Simulation summary

Crystal  Symmetry  Method  ab-plane effective electron mass [m_0]  Conduction-band effective mass along c [m_0]
Ba1 K2 O8 Pb3  R3m  r2SCAN meta-GGA  0.37  0.66